First-principles data

According to optB88-vdW, SnIn2Au2Sb [Amm2] (remark: doubtful: it includes the strain energy of another functional's geometry) has an energy of mixing from AuInSn and AuInSb in the Amm2 structure of 3.365 meV/atom.
At the HSE06@PBE level, a two-dimensional (2D) nanosheet of MoWS2Te2 [Cm] (2 layers) shows a calculated smallest direct gap of 1.467 eV.
According to PET-OMAD-S (machine-learned potential), ordered Si0.5Sn0.125Ge0.375 [P-43m] has a transverse speed of sound in a polycrystal of 3.170 km/s and an elastic Debye temperature of 371.0 K.
According to PET-OMAD-S (machine-learned potential), SrMgCuSb2 [P3m1] (remark: without LO-TO splitting) has a highest zone-center phonon of 273 cm-1.
According to PBE, ordered Sn0.5Ge0.5O2 [Pmn21] has a volume of 11.0 Å³/atom.
At the PBE level, a zinc substitutional on gallium in CuPt-type In0.5Ga0.5P (25% Zn) shows a lattice constant a of 4.034 Å, a lattice constant c of 19.98 Å, a mean distance from the doped site to its 4 nearest neighbours of 2.406 Å and a change in volume per atom of -0.685 %.
According to HSE06@PBE, the (11-20) surface of HfSiC2 [R3m] (9.8 Å film) has an ionization potential of 4.14 eV.
According to rVV10, MoSeTe [P63mc] has a bulk modulus of 45 GPa.
According to rev-vdW-DF2, a two-dimensional (2D) nanosheet of H5As3O10 [P-1] (1 layer) has an electron effective mass of 0.71 m_e.
According to SevenNet-l3i5 (machine-learned potential), SnIn [C2/m] has a volume of 27.6 Å³/atom.
According to rev-vdW-DF2, BiSb3SeTe5 [R3m] has a calculated widest gap near the Fermi level of 0.243 eV and a calculated gap between filled and empty levels of 0.243 eV.
According to HSE06@PBE, Al2InP3 [Cmc21] has a calculated smallest direct gap of 2.650 eV.